Calculated properties

* CaSb2 (calcium diantimonide), (010)-oriented film, ca. 9 Å thick: PBE work function 3.76 eV